A Nb interstitial defect (Nb_i) in diamond cubic Si (charge +2, spin 3/2, about Td symmetry, nucleus: Si with 4 Si at 2.35 to 2.36 Å, 4.54 Å from the atom with the most spin, mean of 12 alike) was studied in HSE06 (remark: sensitive to the k-mesh; the isotropic part lacks core polarization), where its principal ²⁹Si hyperfine value (smallest in size) equals -0.78 MHz, its principal ²⁹Si hyperfine value (middle in size) equals -1.07 MHz and its principal ²⁹Si hyperfine value (largest in size) equals -1.22 MHz. the Σ61 (11 1 0)[001] symmetric tilt grain boundary in bcc Ta was studied in r2SCAN, where its shortest Ta-Ta distance equals 2.64 Å. an isolated pair of neutral Sr and Y atoms (lowest electronic state found, head-on collision, by centre-of-mass energy) was studied in scalar-relativistic ωB97M-V (remark: not checked against measurements), where its distance of closest approach (at 1 eV) equals 2.695 Å, its distance of closest approach (at 3 eV) equals 2.259 Å, its distance of closest approach (at 10 eV) equals 1.849 Å, its distance of closest approach (at 30 eV) equals 1.526 Å, its distance of closest approach (at 100 eV) equals 1.192 Å and its distance of closest approach (at 300 eV) equals 0.908 Å. Within B2GP-PLYP-D3(BJ)//ωB97X-D3(BJ), electron-impact ion-pair formation from gas-phase HOBr giving OH⁺ and Br⁻ (remark: not checked against measurements) is found to have a thermochemical threshold energy at 0 K of 11.67 eV. H(ads) on Mo(110) with an existing C6H6 coverage of 2.3 nm⁻² (cell cross-section 1.75 nm^2) was studied in RPBE//rev-vdW-DF2 (remark: the same calculation in rev-vdW-DF2 missed its lab check on clean surfaces; the clean surface's cell may differ in width), where its change in adsorption energy from the clean surface (positive if weaker) equals 0.07 eV. An F atom (in HF, which has no bond to the surface; bonded to H; donating an H bond to F) of reacted F2 (split into HF (with H from the slab, with no bond to the surface) and F (on Ru)) on ruthenium (0001) bearing a complete H adlayer in the fcc positions (adsorbed at a surface density of 0.99 × 10¹⁴ per cm²) was studied in RPBE ΔSCF on r2SCAN+rVV10 geometries (remark: its lab check passed, but had no case like this; other products may be lower), where its core-level F 1s binding energy (from the Fermi level, calibrated to one measured line) equals 685.41 eV. An O atom (bonded to 3 In; 3.73 Å from the defect) at an O vacancy holding one H (charge +1; as H on metal; the missing O was bonded to 3 In; nearest metals In at 2.0 Å, In at 2.0 Å, In at 2.2 Å, Ga at 3.5 Å and Zn at 3.7 Å) in amorphous mixed oxide of indium, gallium and zinc in the atomic proportions 3:1:2 was studied in r2SCAN (remark: not checked against measurements; a learned potential made the glass; without the cell's charged background, about 0.2 eV higher per unit of positive charge; with the core hole its sign may differ), where its initial-state O 1s binding-energy shift (relative to its element's mean in the defect-free film) equals -0.33 eV and its initial-state O 1s binding-energy shift (relative to the same atom without the defect) equals 0.10 eV. The reaction O-H* + MoO2Cl2 → O-MoO2Cl* + HCl at a full inhibitor layer of bis(dimethylamino)dimethylsilane (bound by SiMe2(NMe2)2 + H* → SiC4H12N* + C2H7N; 1.8 per nm²) on amorphous Al2O3 surface with an OH density of 7.2 nm⁻² (cell footprint 1.11 nm², gas pressure set to 10 Pa) was studied in transition-state theory on r2SCAN+rVV10 (remark: not checked against measurements; one patch of a glass that a learned potential made; the slab has a lower form; with estimated vibrations), where its Arrhenius activation energy of the reaction from the adsorbed state (400 °C) equals 1.18 eV, its log10 of the prefactor of the reaction from the adsorbed state in s⁻¹ (400 °C) equals 13.2, its log10 of the rate constant of the reaction from the adsorbed state in s⁻¹ (400 °C) equals 4.4, its log10 of the reverse rate constant in s⁻¹ (400 °C) equals 8.7 and its log10 of the reaction probability per collision (400 °C) equals -2.2. An O atom (bonded to 1 In and 2 Ga; 2.67 Å from the defect) at an O vacancy (charge 0; the missing O was bonded to 1 In, 1 Ga and 1 Zn; nearest metals Zn at 1.7 Å, Ga at 1.7 Å, In at 2.5 Å, Ga at 2.6 Å and In at 2.9 Å) in amorphous InGaZnO4 was studied in HSE06 on r2SCAN geometries (remark: such values missed their lab check; a learned potential made the glass; includes a lasting rearrangement of the glass), where its quadrupole coupling C_Q of ¹⁷O equals 4.40 MHz. Within r2SCAN+rVV10, the reaction MoCp2H2 → C10H11Mo* + H* (by C-H scission; MoCp2H2 = bis(cyclopentadienyl)dihydridomolybdenum) at a full inhibitor layer of acetic acid (bound by AcOH → C2H3O2* + ½ H2; 7.4 per nm²), less one molecule per cell, on clean tungsten (110) surface (simulation cell cross-section 1.48 nm²) (remark: not checked against measurements; a product has no bond to the surface, and might desorb) is found to have a reaction energy (from the separated reactants to the adsorbed products) of 1.21 eV. a vacuum-separated Hf0.5Zr0.5O2 (112) slab containing 10 cation planes and constructed from the tetragonal structure (space group P42/nmc) (indices defined for lattice constants 3.6, 3.6, 5.2 Å, hafnium and zirconium occupying alternate planes, nothing adsorbed) was studied in one-shot HSE06 on r2SCAN+rVV10 orbitals and geometries (remark: not checked against measurements; it may have no barrier to the lower form; only metastable), where its surface energy (mean of both faces) equals 1.52 J/m² and its energy relative to the bulk monoclinic (P21/c) phase equals 474.1 meV per cation. Within ωB97X-D3(BJ), the gas-phase reaction Zr(N(CH3)2)4 + cyclo[CH2SiH2CH2SiH2] → Zr(CH2SiH2CH2SiH2N(CH3)2)(N(CH3)2)3 (second reactant: a molecular model of a carbosilane ring of two Si; surface modeled: a low-k organosilicate) is found to have a Zr-N distance (reacting bond in the first reactant) of 2.05 Å, a Zr-N Mayer bond order (reacting bond in the first reactant) of 0.90, a Hirshfeld charge on the Zr in the first reactant of 0.67 e, a Si-C distance (reacting bond in the second reactant) of 1.89 Å, a Si-C Mayer bond order (reacting bond in the second reactant) of 1.03 and a Hirshfeld charge on the Si at the reaction site in the second reactant of 0.34 e. cation-deficient rocksalt GaN with 6.25% Si and 2.08% compensating vacancies on the cation sublattice (zero stress, one Ga44Si3N48 special quasirandom structure (SQS)) was studied in LDA (remark: the same calculation in r2SCAN+rVV10 missed its lab check), where its energy relative to the wurtzite phase equals 808.2 meV per formula unit. Within HISS, near-interfacial H_i defect in an a-HfO2/a-SiO2 stack (depth of 0.5 Å in amorphous SiO2 from interface 2, 1 O neighbor(s) in charge state +1, 1 Si neighbor(s) in charge state -1) (remark: one site in one model; the same calculation in HSE06 missed its lab check) is found to have a transition level above valence band of amorphous HfO2 (+1/-1) of 4.65 eV. Within PBEsol on r2SCAN+rVV10 geometries, an unsupported r-HfO2(111) film (R3, 2 cation layers) (bare slab, face polarity assigned from the unrelaxed cut, indices in the 5.1 × 5.1 × 5.1 Å basis) (remark: not checked against measurements; the film left that phase as it relaxed, and what it became depends on the search) is found to have an excess energy per surface area (mean of both faces, relative to the crystal) of 1.031 J/m², an energy relative to the bulk monoclinic (P21/c) phase of 901.3 meV per cation and a vacuum level at the polarization's positive face minus that at its negative face of 0.00 eV. An O atom (bonded to 1 Ga and 2 Zn at 1.80 to 1.93 Å) (the 3rd highest in coupling of 3 such) in amorphous Ga-Zn mixed oxide with a molar Ga-to-Zn ratio of 2:1 (pristine structure from quench run 2) was studied in LAK on r2SCAN geometries (remark: such values missed their lab check; a learned potential made the glass), where its quadrupole coupling C_Q of ¹⁷O equals 4.74 MHz. Within RPBE, substitutional Th at the Σ5(210)[001] symmetric tilt grain boundary in fcc Ir (30-site bicrystal, 3.9 Å wide at its narrowest, GBs every 13 Å, one Th atom per 0.17 nm² of GB, strained along the GB normal at 0 K with lateral lattice constants fixed, ε = 0 at the pristine bicrystal length, positive = tensile) is found to have a normal stress (at 15.75% strain) of 21.4 GPa, a normal stress (at 16.5% strain) of 18.1 GPa and a normal stress (at 18% strain) of 16.2 GPa. diffusion of the Ni vacancy along the coincidence interface of Si-terminated NiSi2(111) with Si-terminated 3C-SiC(111) (commensurate 9:13 interface supercell, rotated 13.9°, SiC strained 2.9%/2.9%) was studied in RPBE (remark: the same calculation in r2SCAN missed its lab check; an idealized interface), where its segregation energy from the same defect in bulk NiSi2 (negative if bound) equals -0.62 eV. Within rev-vdW-DF2, the band of the Ge-H stretch of GeH bonded to three Ge (one mode per cell) at the reacting site before the step SiH4(g) → SiH3* + H* (at two bonded surface atoms (bare Ge and bare Ge)) on H-terminated Ge(110) (apart from the reaction site) (supercell cross-section 1.4 nm²) is found to have a harmonic wavenumber of 1924 cm-1. an O vacancy near the interface of SiO2 on 4H-SiC(11-20) (0.0 Å into the amorphous SiO2 from interface 1, total charge 0, reaction: Si-Si + H2O → Si-OH + H-Si) was studied in r2SCAN+rVV10 (remark: one path at one site in one model; an end point may not be fully relaxed; may include a change elsewhere in the stack; not checked against measurements), where its energy of the initial state relative to the neutral site alone and H2O in the gas equals 0.09 eV, its energy of the transition state relative to the neutral site alone and H2O in the gas equals 1.41 eV and its energy of the final state relative to the neutral site alone and H2O in the gas equals -0.26 eV. H_i at the Σ5 (210)[001] STGB of CsCl-type RuAl (A = 1.19 nm² per solute) was studied in PBEsol (remark: not checked against measurements), where its segregation energy from an interstitial site in bulk RuAl (negative if bound) (most stable site) equals -0.46 eV. Within HSE06 on r2SCAN geometries, an H atom (of a hydroxyl; nearest O at 0.984 and 1.73 Å; its O has Zn at 1.96 Å (which has 4 O), In at 2.30 Å (5 O), In at 2.49 Å (7 O)) at interstitial H (charge -1; as a hydroxyl; nearest metals In at 2.3 Å, Zn at 2.3 Å, In at 2.4 Å, In at 2.5 Å and In at 2.9 Å) in amorphous In-Zn oxide (In:Zn = 2:1) (remark: such values missed their lab check, which had only other elements; a learned potential made the glass; it may ionize in a larger cell; metals trap two of the electrons, and in HSE06 such forms are almost never as stable as charge +1; includes a lasting rearrangement of the glass) is found to have a quadrupole coupling C_Q of ²H of 0.231 MHz and a field-gradient asymmetry η of 0.05. Within r2SCAN+SOC, AuMg3 (P63/mmc, #194) (DFT-r2SCAN optimised crystal structure) is found to have a product ρλ of resistivity and mean free path (constant mean free path, along a) of 13.8 ×10⁻¹⁶ Ω m², a product ρλ of resistivity and mean free path (constant mean free path, along c) of 22.2 ×10⁻¹⁶ Ω m² and a product ρλ of resistivity and mean free path (constant mean free path, from the conductivity's mean over directions) of 15.8 ×10⁻¹⁶ Ω m². the gas-phase dissociative ionization e⁻ + Ru(CO)(N2) → Ru(CO)⁺ + N2 + 2 e⁻ was studied in ωB97M-V//ωB97X-D3(BJ) (remark: not checked against measurements), where its thermochemical threshold energy at 0 K equals 8.16 eV. Within r2SCAN, interstitial C in cubic SrTiO3 (Pm-3m) (remark: the perfect host is probably unstable at 0 K; the spin is unsure; a lower state may be missing; this charge state isn't settled) is found to have a local moment on the C atom (charge -1, in its PAW sphere) of 0.32 μB. Within r2SCAN, an O atom (neighbours Ga at 1.82 Å (which has 4 O), Ga at 1.83 Å (4 O), Zn at 2.06 Å (4 O); 3.9 Å from the defect) at an O vacancy (charge 0; the missing O was bonded to 1 In, 1 Ga and 1 Zn; nearest metals Zn at 1.7 Å, In at 2.0 Å, Ga at 2.6 Å, Zn at 3.2 Å and Ga at 3.6 Å) in amorphous mixed oxide of indium, gallium and zinc in the atomic proportions 1:3:2 (remark: such values missed their lab check; a learned potential made the glass) is found to have a quadrupole coupling C_Q of ¹⁷O of 4.43 MHz and a field-gradient asymmetry η of 0.71. Within r2SCAN, an In atom (neighbours O at 2.09, 2.12, 2.14, 2.21 and 2.42 Å; nearest metal In at 3.07 Å; 4.55 Å from the defect) at an O vacancy (charge +1; the missing O was bonded to 4 In; nearest metals In at 2.2 Å, In at 2.3 Å, In at 2.4 Å, In at 2.5 Å and In at 3.2 Å) in amorphous mixed oxide of indium, gallium and zinc in the atomic proportions 4:2:3 (remark: a learned potential made the glass; it may ionize in a larger cell; this form is never the stable one in HSE06) is found to have a net s spin on the atom (in its PAW sphere) of 0.012 electrons, a net p spin on the atom (in its PAW sphere) of 0.002 electrons and a net d spin on the atom (in its PAW sphere) of 0.000 electrons. the reaction CH2CC* → CHCC* + H* on Rh(211) was studied in RPBE//rev-vdW-DF2 (remark: not checked against measurements), where its reaction energy (each species adsorbed separately) equals 0.38 eV. The etch step (*O)SiF3 + CF4(g) → *OCF3 + SiF4(g) (CF4 breaking the last Si-O back bond; once the site has reacted with 2 HF) on (101)-oriented α-cristobalite SiO2 with 4.9 single surface silanol groups per square nanometer (supercell cross-section 1.63 nm²) was studied in r2SCAN+rVV10, where its highest occupied level of the slab (before the step, relative to vacuum) equals -8.26 eV, its lowest unoccupied level of the slab (before the step, relative to vacuum) equals -1.62 eV and its change in the cell's outward dipole (at the transition state, from the surface before the step) equals 0.51 e Å. Within PBEsol on r2SCAN+rVV10 geometries, an antipolar Pbca ZrO2 (100) slab in vacuum (6 cation layers) (H2O adsorbed on both surfaces at 2 per 27 Å² each, indexed to lattice parameters 10.1, 5.3 and 5.1 Å) (remark: the same calculation in r2SCAN+rVV10 missed its lab check) is found to have a surface energy (mean of both faces, relative to the crystal and free H2O at 0 K) of -0.15 J/m² and an energy change from the bare film (per H2O taken up, negative if favorable) of -1.564 eV. Within r2SCAN+rVV10, zinc-blende-type ZnO alloyed with Mg at a cation fraction of 58.3% (zero stress, one Mg28Zn20O48 special quasirandom structure (SQS)) is found to have a mean Bader charge of Zn of 1.25 e, a mean Bader charge of Mg of 1.73 e and a mean Bader charge of O of -1.53 e. sodium- and aluminum-codoped wurtzite ZnO, with 4.17% and 4.17% of cation sites occupied, respectively (zero stress, one Zn44Na2Al2O48 special quasirandom structure (SQS)) was studied in LDA (remark: not checked against measurements), where its longitudinal sound speed along c at open circuit equals 6.57 km/s.